Within r²SCAN, an O atom (bonded to 2 In and 2 Ga; 3.35 Å from the defect) at an O vacancy (charge +2; the missing O was bonded to 2 In and 1 Ga; nearest metals Ga at 2.6 Å, In at 2.6 Å, In at 2.8 Å, In at 3.2 Å and In at 3.4 Å) in non-crystalline In-Ga oxide of metal composition In:Ga = 2:1 (remark: such values missed their lab check; a learned potential made the glass; includes a lasting rearrangement of the glass) is found to have a quadrupole coupling C_Q of ¹⁷O of 2.63 MHz and a field-gradient asymmetry η of 0.88.
The etch step *RuF3 + *F → RuF4(g) (the Ru is an adatom, and takes F from the terrace) on RuAl(110) surface carrying 9.0 F atoms per nm² on its terrace (A = 1.00 nm² per surface cell) was studied in rev-vdW-DF2//r2SCAN+rVV10 (remark: not checked against measurements; includes a rearrangement of the surface; its electronic state is in doubt; other bonds change too; r2SCAN+rVV10's magnetism here may be an artefact; the saddle may be that of another motion), where its reverse barrier (from the adsorbed products) equals 0.28 eV.
an Ru atom dissolved interstitially in amorphous ZrSiO<sub>4</sub> (ensemble mean over amorphous models, lowest-energy site in each) was studied in r2SCAN+rVV10 on r2SCAN geometries (remark: not checked against measurements; a learned potential made the glass), where its transition level above valence band (+4/+3) equals 0.78 eV, its transition level above valence band (+3/+2) equals 1.63 eV, its transition level above valence band (+2/+1) equals 2.02 eV, its transition level above valence band (+1/0) equals 2.82 eV and its transition level above valence band (0/-1) equals 3.62 eV.
Within r2SCAN+rVV10, a surface O atom (bonded to H and 2 Hf; donating an H bond to O; 0.4 Å below the adsorbate-free surface's top heavy atom) beside reacted hexafluorobutadiene (split into C4F5 (on O) and F (on Hf)) on amino-functionalized (001) facet of monoclinic-phase HfO<sub>2</sub>, carrying 3.8 NH<sub>2</sub> bridges and 3.8 OH bridges per nm² (adsorbed at a surface density of 0.95 × 10¹⁴ per cm²) (remark: the surface is metastable, as it has a lower form; other products may be lower) is found to have a bond length O-H of 0.99 Å, a shortest bond length O-Hf of 2.08 Å, a longest bond length O-Hf of 2.13 Å and a hydrogen-bond length from H to its acceptor (donated to O) of 1.78 Å.
Within PBEsol ΔSCF on r2SCAN+rVV10 geometries, a surface O atom (bonded to H and 3 Al; donating an H bond to F; 0.2 Å above the adsorbate-free surface's top heavy atom) beside reacted HF (split into F (on Al) and H (on O)) on bare, unpassivated (1-102) surface of the α polymorph of Al<sub>2</sub>O<sub>3</sub> (adsorbed at a surface density of 0.82 × 10¹⁴ per cm²) (remark: its lab check passed, but had no case like this; other products may be lower) is found to have a core-level O 1s binding energy (from the vacuum level of the adsorbate-free surface, calibrated to one measured line) of 537.96 eV and a core-level O 1s binding-energy shift (relative to the substrate's own line) of 1.83 eV.
Within r2SCAN molecular dynamics, one impact of a neutral 15 eV He atom on clean (100)-oriented tungsten surface (incidence along the surface normal, lateral distance 1.18 Å to an W atom at the top and 1.37 Å to an W atom 1.5 Å below the top, slab temperature 0 K) (remark: not checked against measurements; a longer run might end differently; one trajectory, not a mean) is found to have a relaxed depth of the He that stays (below the host's highest atom, negative above it) of -4.6 Å, a distance from the He that stays to the nearest W atom (after relaxing) of 4.86 Å, a number of the slab's bonds left broken (between the atoms that remain, after relaxing) of 14 and a number of new bonds in the slab (between the atoms that remain, after relaxing) of 10.
Within r2SCAN+rVV10, the reaction O-H* + Zr(NMe2)4 → O-Zr(NMe2)3* + HNMe2 (first ligand exchange) on amorphous InGaZnO<sub>4</sub> with a surface OH density of 6.9 nm⁻² (lateral cell size 1.16 nm²) (remark: crowded by its periodic images; one patch of a glass that a learned potential made) is found to have a zero-point correction to the adsorption energy before reaction of 0.00 eV.
A substitutional Sb impurity at the N site (Sb<sub>N</sub>) in TiAlN<sub>2</sub> (I4<sub>1</sub>/amd) (ordered alloy) was studied in PBEsol on r2SCAN geometries (remark: not checked against measurements), where its solution energy (against bulk Sb and N2) equals 12.16 eV.
An O atom (bonded to 2 Ga and 1 Zn; 2.53 Å from the defect) at an O vacancy holding two H (charge 0; as two H on metals; the missing O was bonded to 2 Ga and 1 Zn; nearest metals Ga at 1.8 Å, Ga at 1.9 Å, Zn at 2.4 Å, Zn at 2.6 Å and Ga at 3.4 Å) in non-crystalline Ga-Zn oxide of metal composition Ga:Zn = 1:1 was studied in LAK on r2SCAN geometries (remark: such values missed their lab check; a learned potential made the glass; includes a lasting rearrangement of the glass), where its quadrupole coupling C_Q of ¹⁷O equals 4.06 MHz.
The F-In pair (F<sub>O</sub>–In<sub>Sn</sub>) in rutile SnO<sub>2</sub> (P4<sub>2</sub>/mnm) (lowest-energy structure taken separately for each charge) was studied in HSE (remark: the supercell may bias an open shell's anisotropy; not checked against measurements), where its lowest principal value of the elastic dipole (positive if it expands the crystal) (charge +1, Fermi level at the valence band top) equals -1.9 eV, its middle principal value of the elastic dipole (positive if it expands the crystal) (charge +1, Fermi level at the valence band top) equals 9.5 eV and its highest principal value of the elastic dipole (positive if it expands the crystal) (charge +1, Fermi level at the valence band top) equals 15.9 eV.
N_O near the a-HfO<sub>2</sub>/a-In<sub>3</sub>GaZn<sub>2</sub>O<sub>8</sub> interface (at a depth of 2.6 Å in amorphous In<sub>3</sub>GaZn<sub>2</sub>O<sub>8</sub> from interface 1, with 3 In and 1 Zn nearest neighbors) was studied in r²SCAN (remark: one site in one model; one charge is only metastable; the glass itself may hold the carrier; includes a wider rearrangement of the stack; not converged with the cell's size; its depth differs with its charge; the same calculation in HSE06 missed its lab check), where its transition level above valence band of amorphous In3GaZn2O8 (+3/+2) equals 1.24 eV.
Within r2SCAN ΔSCF, the Sr-W pair (Sr<sub>Hf</sub>–W<sub>Hf</sub>) in ordered Hf<sub>0.5</sub>Zr<sub>0.5</sub>O<sub>2</sub> (Pc) (polar orthorhombic phase, Hf and Zr in alternate (001) planes, charge 0, atom: W with 7 O at 1.79 to 2.24 Å, part of the defect) (remark: such values missed their lab check, which had only other elements) is found to have a core-level W 4f binding-energy shift (relative to W on Hf's site at charge +2) of -0.33 eV, an initial-state part of the W 4f shift (relative to W on Hf's site at charge +2) of -0.38 eV and a final-state (screening) part of the W 4f shift (relative to W on Hf's site at charge +2) of 0.05 eV.